Computed values

| Formula | Case | Method | Remark | Result |
|---|---|---|---|---|
| amorphous phase of In-Ga-Zn-O with 1:1:4 cation stoichiometry | O atom (bonded to 1 Ga and 2 Zn at 1.83 to 1.98 Å), sample 2, generated by quenching, no defect introduced | HSE06 on r²SCAN geometries | such values missed their lab check; a learned potential made the glass | quadrupole coupling C_Q of ¹⁷O -2.81 MHz |
| Ga2O3 in the amorphous phase | O atom (bonded to 3 Ga; 2.30 Å from the defect) at an O vacancy (charge 0; the missing O was bonded to 4 Ga; nearest metals Ga at 1.5 Å, Ga at 1.8 Å, Ga at 2.3 Å, Ga at 2.3 Å and Ga at 3.4 Å) | HSE06 on r²SCAN geometries | such values missed their lab check; a learned potential made the glass; the sign means little, as η is near 1 | quadrupole coupling C_Q of ¹⁷O 5.52 MHz |
| amorphous Ga-Zn oxide (Ga:Zn = 2:1) | O atom (bonded to 2 Ga and 2 Zn; to 2 Ga and 1 Zn without the defect; 2.89 Å from the defect) at an O vacancy (charge +2; the missing O was bonded to 2 Ga and 2 Zn; nearest metals Ga at 1.8 Å, Zn at 2.3 Å, Zn at 2.6 Å, Ga at 2.6 Å and Zn at 3.0 Å) | r2SCAN | such values missed their lab check; a learned potential made the glass; includes a lasting rearrangement of the glass | quadrupole coupling C_Q of ¹⁷O 3.56 MHz; field-gradient asymmetry η 0.78 |
| InGaZnO4 (amorphous, low density, 4.75 g/cm³) | O atom (bonded to 3 In and 1 Zn at 2.09 to 2.23 Å), sample 5, generated by quenching, no defect introduced | r2SCAN | such values missed their lab check; a learned potential made the glass; the sign means little, as η is near 1 | quadrupole coupling C_Q of ¹⁷O -1.91 MHz; field-gradient asymmetry η 0.99 |
| amorphous phase of In-Ga-Zn-O with 1:2:1 cation stoichiometry | O atom (bonded to 2 In and 1 Ga; 3.81 Å from the defect) (the higher in coupling of 2 such) at an O vacancy holding two H (charge 0; as two H on metals; the missing O was bonded to 3 In; nearest metals In at 2.1 Å, In at 2.1 Å, In at 2.1 Å, Ga at 3.2 Å and Zn at 3.7 Å) | HSE06 on r²SCAN geometries | such values missed their lab check; a learned potential made the glass | quadrupole coupling C_Q of ¹⁷O 5.28 MHz |
| amorphous In-Zn-O with In:Zn = 1:3 | O atom (bonded to 1 In and 3 Zn at 1.95 to 2.14 Å), sample 2, generated by quenching, no defect introduced | HSE06 on r²SCAN geometries | such values missed their lab check; a learned potential made the glass; the sign means little, as η is near 1 | quadrupole coupling C_Q of ¹⁷O -2.09 MHz |
| amorphous In-Ga-Zn oxide (In:Ga:Zn = 5:1:6) | O atom (bonded to 1 In, 1 Ga and 2 Zn; 3.18 Å from the defect) at interstitial H (charge -1; as H on metal; nearest metals Zn at 1.7 Å, Zn at 1.7 Å, Zn at 1.8 Å, In at 2.9 Å and Zn at 3.3 Å) | LAK on r²SCAN geometries | such values missed their lab check; a learned potential made the glass; usually not the lowest form at this charge; includes a lasting rearrangement of the glass | quadrupole coupling C_Q of ¹⁷O -1.82 MHz |
| amorphous phase of In-Ga-Zn-O with 3:2:1 cation stoichiometry | O atom (bonded to 2 In and 1 Zn; 3.36 Å from the defect) at interstitial H (charge +1; as a hydroxyl; nearest metals Ga at 2.4 Å, Zn at 2.5 Å, Ga at 3.1 Å, In at 3.2 Å and Zn at 3.7 Å) | LAK on r²SCAN geometries | such values missed their lab check; a learned potential made the glass | quadrupole coupling C_Q of ¹⁷O 2.34 MHz |
| amorphous phase of In-Ga-Zn-O with 2:1:1 cation stoichiometry | O atom (bonded to 2 In and 1 Ga at 1.83 to 2.18 Å), sample 4, generated by quenching, no defect introduced | LAK on r²SCAN geometries | such values missed their lab check; a learned potential made the glass | quadrupole coupling C_Q of ¹⁷O 3.58 MHz |
| amorphous In-Ga-Zn oxide (In:Ga:Zn = 10:1:1) | O atom (bonded to 3 In; 3.42 Å from the defect) at interstitial H (charge +1; as a hydroxyl; nearest metals Ga at 2.4 Å, In at 2.6 Å, In at 2.9 Å, In at 3.1 Å and In at 3.3 Å) | HSE06 on r²SCAN geometries | such values missed their lab check; a learned potential made the glass; includes a lasting rearrangement of the glass | quadrupole coupling C_Q of ¹⁷O 2.59 MHz |
| amorphous phase of In-Ga-Zn-O with 2:3:1 cation stoichiometry | O atom (neighbours Ga at 1.88 Å (which has 4 O), Zn at 1.94 Å (4 O), In at 2.33 Å (5 O); 1.53 Å from the defect) at an O vacancy (charge +2; the missing O was bonded to 2 In, 1 Ga and 1 Zn; nearest metals Ga at 1.7 Å, Zn at 2.1 Å, In at 2.4 Å, In at 2.5 Å and In at 3.5 Å) | r2SCAN | such values missed their lab check; a learned potential made the glass; includes a lasting rearrangement of the glass | quadrupole coupling C_Q of ¹⁷O 3.91 MHz; field-gradient asymmetry η 0.78 |
| amorphous phase of In-Ga-Zn-O with 3:1:1 cation stoichiometry | O atom (bonded to 2 In, 1 Ga and 1 Zn; 3.94 Å from the defect) at interstitial H (charge -1; as a hydroxyl; nearest metals In at 2.7 Å, In at 2.7 Å, In at 3.0 Å, In at 3.3 Å and In at 3.5 Å) | r2SCAN | such values missed their lab check; a learned potential made the glass; it may ionize in a larger cell; metals trap two of the electrons, and in HSE06 such forms are almost never as stable as charge +1 | quadrupole coupling C_Q of ¹⁷O 2.34 MHz; field-gradient asymmetry η 0.44 |
| amorphous In-Ga-Zn oxide (In:Ga:Zn = 3:1:2) | O atom (bonded to 3 In and 1 Zn at 2.11 to 2.56 Å), defect-free, quenched sample 4 | HSE06 on r²SCAN geometries | such values missed their lab check; a learned potential made the glass | quadrupole coupling C_Q of ¹⁷O 4.11 MHz |
| amorphous phase of In-Ga-Zn-O with 1:1:2 cation stoichiometry | O atom (bonded to 2 In, 1 Ga and 1 Zn; 2.84 Å from the defect) at an O vacancy (charge +2; the missing O was bonded to 1 In, 1 Ga and 2 Zn; nearest metals Zn at 2.4 Å, In at 2.5 Å, Zn at 2.7 Å, Zn at 2.9 Å and Ga at 3.0 Å) | HSE06 on r²SCAN geometries | such values missed their lab check; a learned potential made the glass; includes a lasting rearrangement of the glass; the sign means little, as η is near 1 | quadrupole coupling C_Q of ¹⁷O -2.55 MHz |
| amorphous In-Zn-O with In:Zn = 2:1 | O atom (bonded to 3 In and 1 Zn; 3.49 Å from the defect) at interstitial H (charge -1; as H on metal; nearest metals Zn at 1.7 Å, In at 1.8 Å, Zn at 3.0 Å, In at 3.2 Å and In at 3.3 Å) | LAK on r²SCAN geometries | such values missed their lab check; a learned potential made the glass; usually not the lowest form at this charge | quadrupole coupling C_Q of ¹⁷O -1.78 MHz |
| amorphous In-Zn-O with In:Zn = 5:1 | O atom (bonded to 4 In at 2.12 to 2.27 Å), sample 2, generated by quenching, no defect introduced | r2SCAN | such values missed their lab check; a learned potential made the glass | quadrupole coupling C_Q of ¹⁷O -2.18 MHz; field-gradient asymmetry η 0.52 |